Compound	Space group	Case	Theory	Remark	Phonon-scattering resonance frequency f_res [THz]
wurtzite AlN	P63mc	Er on the Al site (ErAl), neutral	r2SCAN + T-matrix	not checked against measurements	3.0
4H-SiC	-	Rh on the Si site (RhSi), 4H polytype, hexagonal (h) Si site, charge +1	HSE06 (partly with r2SCAN force constants) + T-matrix	not checked against measurements; the defect's scattering is probably a little low; a weak resonance can come from the cell's size; from a small supercell, whose images affect the defect strongly	4.6
diamond cubic Si	Fd-3m	interstitial H, charge +1	PBEsol (partly with r2SCAN force constants) + T-matrix	not checked against measurements; rough, as an atom is too loosely held to be harmonic; rough, as it relaxed to another structure than r2SCAN's; that move may be an artifact of one k-point; rough, as its distortion may be an artifact of one k-point	6.4
diamond (C)	-	interstitial Cu (Cu_{i}), charge +1	r2SCAN + T-matrix	not checked against measurements; rough, as a distortion around the defect is nearly unstable	1.9
AlSb	F-43m	interstitial H, charge -1	r2SCAN + T-matrix	not checked against measurements; the defect's scattering is probably a little low; a weak resonance can come from the cell's size	3.1
MgO	Fm-3m	Se on O's site, neutral	r2SCAN + T-matrix	not checked against measurements	5.1
cubic BN	-	Ta on the B site (TaB), charge +2	r2SCAN + T-matrix	not checked against measurements; the defect's scattering is probably a little low; a weak resonance can come from the cell's size	3.9
sapphire (Al2O3)	-	Mo on the Al site (MoAl), charge +3	r2SCAN + T-matrix	not checked against measurements; the defect's scattering is probably a little low; a weak resonance can come from the cell's size	4.1
zinc blende Ge0.5Si0.5	F-43m	Hf on the Ge site (HfGe), ordered model, neutral, Hf relaxed off the site	PBEsol (partly with r2SCAN force constants) + T-matrix	not checked against measurements; from a small supercell, whose images affect the defect strongly; the real, disordered material conducts heat much less well	1.7
c-BAs	-	interstitial Zn (Zn_{i}), charge +2	r2SCAN + T-matrix	not checked against measurements	3.6
wurtzite GaN	P63mc	F on the N site (FN), neutral, F relaxed off the site, like an interstitial beside a vacancy	HSE06 (partly with r2SCAN force constants) + T-matrix	not checked against measurements; rough, as an atom is too loosely held to be harmonic	2.1
zinc blende InAs	F-43m	V_As, charge +3	HSE06 (partly with r2SCAN force constants) + T-matrix	not checked against measurements; the defect's scattering is probably a little low; a weak resonance can come from the cell's size; a lower structure may have been missed; this charge state may not be the stable one	2.5